Computed values

crystal, system, method, distance from the S solute to the nearest Ru atom [Å], Q_Bader(S solute) [e], Voronoi volume V_V of solute S [Å^3]
S at the symmetric [1-100] tilt grain boundary with (11-22) boundary plane in hcp Ru, "most stable site, one solute atom per 0.95 nm²", r²SCAN, 2.33, -0.57, 13.8